- rhombohedral GaInSc₂O₆ (space group R3), +1.5% biaxial strain in the (0001) plane: r²SCAN strain energy 5.780 meV per atom, mean biaxial stress (tension positive) 5.465 GPa
- monoclinic SnHfSr₂O₆ (space group C2/m), +2% biaxial strain in the (001) plane: HSE06@PBE calculated bandgap energy 5.28 eV
- Sc2BN3 (space group P3m1): PET-OMat-S (machine-learned potential) V/N 12.0 Å^3/atom
- rhombohedral Pb₄S₃Se (space group R3̄m), +1.5% shear strain between [1-100] and [0001]: PET-OMAD-S (machine-learned potential) strain energy 0.823 meV per atom, shear stress 0.658 GPa
- orthorhombic Na₄AgCl₅ (space group Immm), -3% biaxial strain in the (001) plane: GGA-PBEsol longest Cl–neighbour distance in the first coordination sphere 2.802 Å, ε_zz (z normal to the (001) plane) 2.909 %
- rhombohedral SnMg₂GeO₆ (space group R3), on the lattice of Mg2TiGeO6: LDA average nearest-neighbor distance 1.912 Å, ⟨d⟩ from the Sn site to its 6 NNs 2.041 Å
- PtSSe, sheet: GFN1-xTB (tight binding) average in-plane Young's modulus Y_2D 47.16 N/m
- orthorhombic NbHf₃O₈ (space group Cmmm): GGA-PBE (remark: doubtful: it includes the strain energy of another functional's geometry) heat of formation -3.20 eV atom⁻¹
- hexagonal AlBiSc₂O₆ (space group P6̄m2): mBJ calculated bandgap energy 2.56 eV
- monoclinic GaIn₇Te₄Se₄ (space group Pm), -1% uniaxial strain along [100]: rev-vdW-DF2 strain energy 0.479 meV per atom, uniaxial stress (+ tensile, − compressive) -0.460 GPa
- rhombohedral Ru₄Ge₃Si (space group R3), -1% biaxial strain in the (0001) plane: r²SCAN V/N 13.8 Å^3/atom
- orthorhombic WTiHf₂O₈ (space group Pmmm), +2.4% uniaxial strain along [100]: r2SCAN+rVV10 net spin moment 0.17 μB per atom